| formula | system | theory | remark | net p spin on the atom (in its PAW sphere) [electrons] |
|---|---|---|---|---|
| m-HfO₂ | Al dopant on a Hf site paired with a Ta dopant on a Hf site, charge +1, spin 1/2, about C1 symmetry, nucleus: O with 1 Al at 2.08 Å and 2 Hf at 2.28 to 2.31 Å, with the most spin | HSE06 hybrid DFT | a lower, rearranged state exists | 0.691 |